Task: estimate the r2SCAN with semicore states result for a Ga atom (bonded to 4 O at 1.80 to 1.88 Å) (the 2nd highest in coupling of 3 such) in InGaZnO4 with an amorphous structure (defect-free, melt-quenched sample 3) (remark: such values missed their lab check; a learned potential made the glass).
Answer: quadrupole interaction constant C_Q of the ⁷¹Ga nucleus 17.9 MHz